## FeB-type hafnium monosilicide, -1% uniaxial strain along [100]
PBE results
D(E) averaged from about 0.2 eV below to about 0.2 eV above E<sub>F</sub>: 0.219 states/eV per atom
E<sub>strain</sub>: 0.985 meV/atom
uniaxial stress (+ tensile, − compressive): -1.841 GPa

## Mo<sub>6</sub>TaTi (No. 123), at 1.5 GPa
PBE results
D(E) averaged from about 0.2 eV below to about 0.2 eV above E<sub>F</sub>: 0.581 states/eV per atom

## Al<sub>2</sub>NiRh (No. 123)
PBE results
D(E) averaged from about 0.2 eV below to about 0.2 eV above E<sub>F</sub>: 0.439 states/eV per atom
⟨v<sub>F</sub>⟩: 4.497 10⁵ m/s
polycrystalline shear modulus in the Voigt-Reuss-Hill approximation: 78.02 GPa
VRH Young's modulus: 203.9 GPa
elastic tensor component C<sub>11</sub>: 243.8 GPa
elastic tensor component C<sub>12</sub>: 135.5 GPa

## Sn<sub>6</sub>O (No. 162), at 8 GPa
PBE results
D(E) averaged from about 0.2 eV below to about 0.2 eV above E<sub>F</sub>: 0.543 states/eV per atom

## fluorite-type PtSn2 (Fm-3m), -2.4% biaxial strain in the (001) plane
LDA results
D(E) averaged from about 0.2 eV below to about 0.2 eV above E<sub>F</sub>: 0.331 states/eV per atom
⟨v<sub>F</sub>⟩: 8.846 10⁵ m/s
E<sub>strain</sub>: 11.27 meV/atom
direction-averaged in-plane stress σ<sub>ip</sub> (positive for tension): -3.665 GPa

## L10 ZnNi (No. 123), +1% uniaxial strain along [110]
WC results
D(E) averaged from about 0.2 eV below to about 0.2 eV above E<sub>F</sub>: 0.299 states/eV per atom
E<sub>strain</sub>: 0.425 meV/atom
uniaxial stress (+ tensile, − compressive): 1.161 GPa

## Ni2CuZn3 (P4/mmm)
AM05 results
D(E) averaged from about 0.2 eV below to about 0.2 eV above E<sub>F</sub>: 0.352 states/eV per atom

## CdAuGe<sub>8</sub> (No. 65)
PBEsol results
remark: doubtful
D(E) averaged from about 0.2 eV below to about 0.2 eV above E<sub>F</sub>: 0.360 states/eV per atom

## L12 Pt<sub>3</sub>Ni (No. 221)
LDA results
D(E) averaged from about 0.2 eV below to about 0.2 eV above E<sub>F</sub>: 1.587 states/eV per atom
spin polarization near E<sub>F</sub>: -39.95 %
largest local magnetic moment (spin contribution): 0.632 Bohr magnetons

## La<sub>3</sub>Si<sub>2</sub> (No. 127)
LDA results
D(E) averaged from about 0.2 eV below to about 0.2 eV above E<sub>F</sub>: 1.131 states/eV per atom

## NbW2S6 (P-3m1), at 3 GPa
rev-vdW-DF2 results
D(E) averaged from about 0.2 eV below to about 0.2 eV above E<sub>F</sub>: 0.454 states/eV per atom

## PbMgLi<sub>2</sub> (No. 225)
LDA results
D(E) averaged from about 0.2 eV below to about 0.2 eV above E<sub>F</sub>: 0.228 states/eV per atom
⟨v<sub>F</sub>⟩: 8.646 10⁵ m/s

## SiGe<sub>2</sub>C (No. 115), +1.5% uniaxial strain along [100], other dimensions held
PBE results
D(E) averaged from about 0.2 eV below to about 0.2 eV above E<sub>F</sub>: 0.055 states/eV per atom
E<sub>strain</sub>: 2.213 meV/atom
uniaxial stress (+ tensile, − compressive): 2.766 GPa

## NbTa<sub>2</sub>TiN<sub>4</sub> (No. 160), at 6 GPa
PBE results
D(E) averaged from about 0.2 eV below to about 0.2 eV above E<sub>F</sub>: 0.431 states/eV per atom

## YAl2 (Fd-3m), -0.5% biaxial strain in the (001) plane
PBE results
D(E) averaged from about 0.2 eV below to about 0.2 eV above E<sub>F</sub>: 0.591 states/eV per atom
E<sub>strain</sub>: 0.650 meV/atom
direction-averaged in-plane stress σ<sub>ip</sub> (positive for tension): -0.988 GPa

## Ta<sub>2</sub>NbTi<sub>2</sub>C<sub>5</sub> (No. 160), at 4.5 GPa
PBEsol results
D(E) averaged from about 0.2 eV below to about 0.2 eV above E<sub>F</sub>: 0.299 states/eV per atom

## RuWO<sub>4</sub> (No. 65), -2.25% biaxial strain in the (100) plane
PBE results
D(E) averaged from about 0.2 eV below to about 0.2 eV above E<sub>F</sub>: 0.461 states/eV per atom
E<sub>strain</sub>: 22.75 meV/atom
direction-averaged in-plane stress σ<sub>ip</sub> (positive for tension): -15.01 GPa

## PdPt<sub>3</sub>GeSi<sub>3</sub> (No. 6), +3% biaxial strain in the (100) plane, other dimensions held
revTPSS results
D(E) averaged from about 0.2 eV below to about 0.2 eV above E<sub>F</sub>: 0.290 states/eV per atom

## Zr<sub>2</sub>NTe (No. 123)
optB86b-vdW results
D(E) averaged from about 0.2 eV below to about 0.2 eV above E<sub>F</sub>: 0.751 states/eV per atom
⟨v<sub>F</sub>⟩: 5.779 10⁵ m/s

## Sr2RuSnO6 (Fm-3m)
PW91 results
D(E) averaged from about 0.2 eV below to about 0.2 eV above E<sub>F</sub>: 0.440 states/eV per atom
spin polarization near E<sub>F</sub>: -92.86 %
largest local magnetic moment (spin contribution): 1.256 Bohr magnetons

## PbSiGe<sub>2</sub> (No. 115), +2.4% uniaxial strain along [100], other dimensions held
LDA results
remark: doubtful
D(E) averaged from about 0.2 eV below to about 0.2 eV above E<sub>F</sub>: 0.052 states/eV per atom

## GeYInSe4 (I-4m2)
PBEsol results
remark: doubtful
D(E) averaged from about 0.2 eV below to about 0.2 eV above E<sub>F</sub>: 0.225 states/eV per atom

## In<sub>2</sub>CO (No. 156)
PBEsol results
D(E) averaged from about 0.2 eV below to about 0.2 eV above E<sub>F</sub>: 0.198 states/eV per atom
⟨v<sub>F</sub>⟩: 4.048 10⁵ m/s

## Ni3Co4 (I4/mmm)
vdW-DF-C09 results
D(E) averaged from about 0.2 eV below to about 0.2 eV above E<sub>F</sub>: 1.115 states/eV per atom
spin polarization near E<sub>F</sub>: -71.45 %
largest local magnetic moment (spin contribution): 1.595 Bohr magnetons